{"compound": "gas-phase fragmentation of the rearranged OCH3⁺ cation to H⁺ and neutral HCHO", "system": "parent molecule: methoxy radical", "method": "ωB97M-V//ωB97X-D3(BJ)", "remark": "not checked against measurements", "ΔE_diss(0 K) [eV]": 7.22}
{"compound": "gas-phase dissociation SiH3(iPr-amd)⁻ → SiH3 + iPr-amd⁻", "system": "iPr-amd: N,N'-diisopropylacetamidinato", "method": "ωB97M-V//ωB97X-D3(BJ)", "remark": "not checked against measurements; the ion is at best metastable; a dipole-bound anion wouldn't show in this basis", "ΔE_diss(0 K) [eV]": 1.29}
{"compound": "gas-phase dissociation Ti(NMe2)3⁻ → Ti(NMe2)2⁻ + NMe2", "method": "ωB97M-V//ωB97X-D3(BJ)", "remark": "not checked against measurements; a ground state's spin is unsure", "ΔE_diss(0 K) [eV]": 3.21}
{"compound": "BaH2⁺(g) dissociating from its rearranged geometry to BaH⁺(g) and H(g)", "method": "ωB97M-V//ωB97X-D3(BJ)", "remark": "not checked against measurements", "ΔE_diss(0 K) [eV]": 1.87}
{"compound": "gas-phase dissociation SiH3OO⁻ (rearranged) → O2⁻ + SiH3", "system": "parent molecule: silylperoxyl radical", "method": "ωB97M-V//ωB97X-D3(BJ)", "remark": "not checked against measurements", "ΔE_diss(0 K) [eV]": 4.34}
{"compound": "the gas-phase dissociation Hf(NMe2)2(OH)⁺ → Hf(NMe2)2⁺ + OH", "method": "ωB97M-V//ωB97X-D3(BJ)", "remark": "not checked against measurements", "ΔE_diss(0 K) [eV]": 5.68}
{"compound": "the gas-phase dissociation Ru(acac)2⁻ → Ru(acac) + acac⁻", "system": "acac: acetylacetonato", "method": "ωB97M-V//ωB97X-D3(BJ)", "remark": "not checked against measurements; a ground state's spin is unsure", "ΔE_diss(0 K) [eV]": 2.68}
{"compound": "gas-phase dissociation Zn(allyl)Me⁻ → ZnMe⁻ + allyl", "method": "ωB97M-V//ωB97X-D3(BJ)", "remark": "not checked against measurements; the ion is at best metastable", "ΔE_diss(0 K) [eV]": 1.35}